the reaction Pt(acac)* + O* → Pt* + CH3C(O)2CHC(CH3)O* on Pt(111), acac: acetylacetonate by harmonic transition-state theory on optB88-vdW//rev-vdW-DF2 (remark: the same calculation in rev-vdW-DF2 missed its lab check on barriers; the path may rise further; the barrier may be too low, as DFT didn't follow the whole path; only an estimate, as no saddle converged) → base-10 logarithm of the per-site forward rate constant in s⁻¹ at 200 °C and unit coverages -7.3, base-10 logarithm of the per-site forward rate constant in s⁻¹ at 300 °C and unit coverages -4.1, base-10 logarithm of the per-site forward rate constant in s⁻¹ at 400 °C and unit coverages -1.8, log10 kb (s⁻¹ per site, unit coverages) at 300 °C 5.5
loss of one H atom from adsorbed Ru(CH₂CHCHCH₂)(CO)₃ to the Ru(0001) surface, leaving Ru(CH₂CHCHCH)(CO)₃* and H*, at a hydrogen precoverage of 10.1 atoms per nm², 1.59 nm² cell by harmonic transition-state theory on rev-vdW-DF2 (remark: this method missed its lab check on clean surfaces' barriers; a ligand is bound by another atom than usual; the search may have missed a lower arrangement of the layer; may be too fast, as any rise to the separated fragments isn't counted) → 200 °C forward rate constant, log10(k/s⁻¹) 8.2, 300 °C forward rate constant, log10(k/s⁻¹) 9.1, 400 °C forward rate constant, log10(k/s⁻¹) 9.7
the reaction CH3Br* → CH3* + Br* on Mo/Si-terminated tetragonal MoSi2(110) by harmonic transition-state theory on rev-vdW-DF2 (remark: this method missed its lab check on barriers) → 200 °C forward rate constant, log10(k/s⁻¹) 5.3, 300 °C forward rate constant, log10(k/s⁻¹) 6.6, 400 °C forward rate constant, log10(k/s⁻¹) 7.6, log10 kb (s⁻¹ per site, unit coverages) at 300 °C -2.8, log10 of the fraction of gas-phase collisions with the surface that lead to reaction at 300 °C -1.6
the reaction Ir(cod)(Cp)* → Ir(cyclo[CCH2CH2CHCHCH2CH2CH])(Cp)* + H* on Ir(100), cod: 1,5-cyclooctadiene by harmonic transition-state theory on optB88-vdW//rev-vdW-DF2 (remark: the same calculation in rev-vdW-DF2 missed its lab check on barriers) → 200 °C forward rate constant, log10(k/s⁻¹) 6.4, 300 °C forward rate constant, log10(k/s⁻¹) 7.6, 400 °C forward rate constant, log10(k/s⁻¹) 8.4, log10 of the fraction of gas-phase collisions with the surface that lead to reaction at 300 °C 0.0
reaction Mo(CH2CHCH2)Cp(CO)2* → Mo(CH2CHCH2)Cp(CO)* + CO* on Mo(321) by harmonic transition-state theory on r²SCAN+rVV10//rev-vdW-DF2 (remark: the same calculation in rev-vdW-DF2 missed its lab check on barriers; an adsorbate's ring lies on the surface, and has nearly left its metal) → 200 °C forward rate constant, log10(k/s⁻¹) 8.2, 300 °C forward rate constant, log10(k/s⁻¹) 9.1, 400 °C forward rate constant, log10(k/s⁻¹) 9.8, log10 kb (s⁻¹ per site, unit coverages) at 300 °C -0.3
dissociation of adsorbed CH₃CH₂CH₃ into CH₃CH₂CH₂* and H* on Al-terminated ZrAl₃(110) (D0₂₃ structure) by harmonic transition-state theory on rev-vdW-DF2 (remark: this method missed its lab check on barriers) → 200 °C forward rate constant, log10(k/s⁻¹) -1.1, 300 °C forward rate constant, log10(k/s⁻¹) 1.1, 400 °C forward rate constant, log10(k/s⁻¹) 2.7, log10 kb (s⁻¹ per site, unit coverages) at 300 °C 2.6, log10 of the fraction of gas-phase collisions with the surface that lead to reaction at 300 °C -11.6
reaction Rh(cod)(Cp)* + O* → Rh(cyclo[CCH2CH2CHCHCH2CH2CH])(Cp)* + OH* on Rh(211) precovered with 7.9 O per nm², 1.78 nm² cell, cod: 1,5-cyclooctadiene by harmonic transition-state theory on optB88-vdW//rev-vdW-DF2 (remark: the same calculation in rev-vdW-DF2 missed its lab check on clean surfaces' barriers; the surface itself rearranges; the layer rearranges into a higher form than its reference, and a lower one may exist; an adsorbate's ring lies on the surface, and has nearly left its metal; the barrier may be too high, as the path starts above the reactants' lowest state; may be too fast, as any rise to the separated fragments isn't counted) → base-10 logarithm of the per-site forward rate constant in s⁻¹ at 200 °C and unit coverages 1.6, base-10 logarithm of the per-site forward rate constant in s⁻¹ at 300 °C and unit coverages 3.7, base-10 logarithm of the per-site forward rate constant in s⁻¹ at 400 °C and unit coverages 5.2
the reaction HfCl* + H* → Hf* + HCl* on Hf/N-terminated HfN(100) by harmonic transition-state theory on optB88-vdW//rev-vdW-DF2 (remark: the same calculation in rev-vdW-DF2 missed its lab check on barriers; freeing the products takes more than this barrier; a lower minimum lies just before the saddle; only an estimate, as no saddle converged; a reactant or product has no intact minimum) → base-10 logarithm of the per-site forward rate constant in s⁻¹ at 200 °C and unit coverages -21.2, base-10 logarithm of the per-site forward rate constant in s⁻¹ at 300 °C and unit coverages -14.8, base-10 logarithm of the per-site forward rate constant in s⁻¹ at 400 °C and unit coverages -10.4
SiH₂Cl₂(ads) → SiH₂Cl(ads) + Cl(ads) over Cl-precovered (7.2 per nm²) Ru/Si-terminated RuSi(110) of the CsCl type, 0.97 nm² cell by harmonic transition-state theory on rev-vdW-DF2 (remark: this method missed its lab check on clean surfaces' barriers; the layer rearranges into a higher form than its reference, and a lower one may exist; the saddle has no imaginary mode on a rigid slab; the surface itself rearranges; the saddle is mainly another motion than the bond's breaking) → 200 °C forward rate constant, log10(k/s⁻¹) 4.8, 300 °C forward rate constant, log10(k/s⁻¹) 6.3, 400 °C forward rate constant, log10(k/s⁻¹) 7.2
step COOH* → CO* + OH* on the (131) surface of C54-TiSi₂ (a < b < c) with Si/Ti termination by harmonic transition-state theory on r²SCAN+rVV10//rev-vdW-DF2 (remark: the same calculation in rev-vdW-DF2 missed its lab check on barriers) → 200 °C forward rate constant, log10(k/s⁻¹) 8.5, 300 °C forward rate constant, log10(k/s⁻¹) 9.4, 400 °C forward rate constant, log10(k/s⁻¹) 10.1, log10 kb (s⁻¹ per site, unit coverages) at 300 °C -3.4
CH₂CH(CH₂)N(ads) → CH₂CHCH₂(ads) + N(ads) on Al-terminated NiAl(100) by harmonic transition-state theory on rev-vdW-DF2 (remark: this method missed its lab check on barriers) → 200 °C forward rate constant, log10(k/s⁻¹) 2.0, 300 °C forward rate constant, log10(k/s⁻¹) 4.1, 400 °C forward rate constant, log10(k/s⁻¹) 5.5, log10 kb (s⁻¹ per site, unit coverages) at 300 °C 0.3
the reaction CH3N(CH2)CH3* → CH3N(CH)CH3* + H* on Al/Ru-terminated RuAl(110) by harmonic transition-state theory on optB88-vdW//rev-vdW-DF2 (remark: the same calculation in rev-vdW-DF2 missed its lab check on barriers) → 200 °C forward rate constant, log10(k/s⁻¹) 11.1, 300 °C forward rate constant, log10(k/s⁻¹) 11.5, 400 °C forward rate constant, log10(k/s⁻¹) 11.7, log10 kb (s⁻¹ per site, unit coverages) at 300 °C 7.3
reaction H2* → 2 H* on Al-terminated Al3Ta(110) precovered with 21.5 H per nm², 1.4 nm² cell by harmonic transition-state theory on RPBE//rev-vdW-DF2 (remark: the barrier may be too high, as the path starts above the reactants' lowest state; the layer rearranges into a higher form than its reference, and a lower one may exist; the layer is metastable) → 200 °C forward rate constant, log10(k/s⁻¹) -4.7, 300 °C forward rate constant, log10(k/s⁻¹) -2.1, 400 °C forward rate constant, log10(k/s⁻¹) -0.3, log10 of the reactive uptake coefficient at 300 °C, excluding site blocking by the layer -15.2
the reaction Co(PF3)4* → Co(PF3)3* + PF3* on Co/Si-terminated CoSi2(110) by harmonic transition-state theory on optB88-vdW//rev-vdW-DF2 (remark: the same calculation in rev-vdW-DF2 missed its lab check on barriers) → 200 °C forward rate constant, log10(k/s⁻¹) 6.3, 300 °C forward rate constant, log10(k/s⁻¹) 7.1, 400 °C forward rate constant, log10(k/s⁻¹) 7.7, log10 kb (s⁻¹ per site, unit coverages) at 300 °C -16.0
the reaction Ti(CH3CH(CH2)CH3)CpCl2* → TiCpCl2* + CH3CH(CH2)CH3* on Al-terminated Al3Ti(110) by harmonic transition-state theory on optB88-vdW//rev-vdW-DF2 (remark: the same calculation in rev-vdW-DF2 missed its lab check on barriers; an adsorbate's ring lies on the surface, and has nearly left its metal; the saddle is mainly another motion than the bond's breaking) → 200 °C forward rate constant, log10(k/s⁻¹) 5.8, 300 °C forward rate constant, log10(k/s⁻¹) 7.1, 400 °C forward rate constant, log10(k/s⁻¹) 8.0
MoBr₄(ads) → MoBr₃(ads) + Br(ads) on Si-terminated Mo₅Si₃(110) by harmonic transition-state theory on RPBE//rev-vdW-DF2 (remark: it probably has a faster way to split; no saddle was found on the path) → 200 °C forward rate constant, log10(k/s⁻¹) 5.6, 300 °C forward rate constant, log10(k/s⁻¹) 6.9, 400 °C forward rate constant, log10(k/s⁻¹) 7.9, log10 kb (s⁻¹ per site, unit coverages) at 300 °C -9.8, log10 of the fraction of gas-phase collisions with the surface that lead to reaction at 300 °C -0.1